* initially bare Co(0001), after adsorbing 6.3 H per nm², reaction 1/2 H2(g) → H(surface), 0.63 nm² cell: rev-vdW-DF2//r²SCAN+rVV10 (remark: r2SCAN+rVV10 missed its lab check) mean energy change of the reaction on going from zero to this coverage -0.54 eV, mean ΔE_rxn from 4.8 nm⁻² up to this coverage -0.59 eV